Calculated properties

Compound & Space group & Case & Functional & Result \\
\hline
Nb$_{3}$TiS$_{6}$ & #182 & - & r²SCAN & density of states within about 0.4 eV of the Fermi energy 0.298 states/eV per atom; near-E$_{F}$ spin polarization 82.55 %; largest local spin magnetic moment μ$_{spin}$ 0.846 μB \\
FeN$_{2}$ & #58 & - & BLYP & density of states within about 0.4 eV of the Fermi energy 0.916 states/eV per atom \\
Ti$_{6}$C$_{5}$F & #12 & N incorporated on the C sublattice (NC) (site 2 of 3), 1 of 20 replaced & GGA-PBEsol & density of states within about 0.4 eV of the Fermi energy 0.323 states/eV per atom \\
Ga$_{2}$Pd$_{5}$YLa & #123 & Pb incorporated on the Ga sublattice (PbGa), 1 of 8 replaced & GGA-PBEsol & density of states within about 0.4 eV of the Fermi energy 0.490 states/eV per atom \\
Y$_{21}$Se$_{12}$Cl$_{2}$ & #1 & close dopant pair & r²SCAN & density of states within about 0.4 eV of the Fermi energy 0.667 states/eV per atom; energy of the pair relative to the two isolated defects 0.066 eV \\
LaBa$_{3}$O$_{4}$ & #2 & N incorporated on the O sublattice (NO) (next to 4 Ba and 2 La), 1 of 16 replaced & GGA-PBEsol & density of states within about 0.4 eV of the Fermi energy 0.198 states/eV per atom \\
PtCo8 & I4/mmm & - & DFT-LDA & density of states within about 0.4 eV of the Fermi energy 1.264 states/eV per atom; near-E$_{F}$ spin polarization -41.17 %; largest local spin magnetic moment μ$_{spin}$ 1.572 μB \\
Ba2LaIrO6 & R-3 & F substituting for O, 1 in 18 & r²SCAN+rVV10 & density of states within about 0.4 eV of the Fermi energy 0.291 states/eV per atom; near-E$_{F}$ spin polarization -85.78 %; net spin magnetization integrated over the cell 5 μB; largest local spin magnetic moment μ$_{spin}$ 0.942 μB \\
HoB$_{12}$ & #225 & - & mBEEF & density of states within about 0.4 eV of the Fermi energy 0.267 states/eV per atom; near-E$_{F}$ spin polarization -74.77 %; largest local spin magnetic moment μ$_{spin}$ 3.767 μB \\
Br₆Cs₂Ta & Fm3̄m & - & DFT-LDA & density of states within about 0.4 eV of the Fermi energy 0.778 states/eV per atom \\
Mo$_{7}$TiN$_{8}$ & #187 & Sb incorporated on the Mo sublattice (SbMo) (site 3 of 4), doped with 4.76% antimony & BLYP & density of states within about 0.4 eV of the Fermi energy 0.410 states/eV per atom \\
Mo$_{3}$TiS$_{5}$Se$_{3}$ & #8 & neutral S on the Mo site (SMo) (site 2 of 3), 24-site supercell & OFR2 & density of states within about 0.4 eV of the Fermi energy 0.399 states/eV per atom \\